Task: estimate the r²SCAN result for Ag at the Mo(110)/TaN(0001) coincidence interface with Ta-terminated WC-type TaN (preferred site, area per solute 1.05 nm², surface cell ratio 15:14, relative rotation 0.4°, residual TaN strain 1.4% / -0.7%) (remark: an idealized interface, with no sites tried inside the TaN).
Answer: shortest Ag-Ta distance from the solute 2.74 angstrom, shortest Ag-Mo distance from the solute 2.74 angstrom, atoms-in-molecules (AIM) charge of the Ag solute atom -0.76 e and Voronoi cell volume of the Ag solute 16.8 Å^3